First-principles data

Compound & Space group & Case & Method & Surface energy γ [J m⁻²] \\
\hline
CaPbLaOF5 & P3m1 & (01-11) surface & r2SCAN & 0.46 \\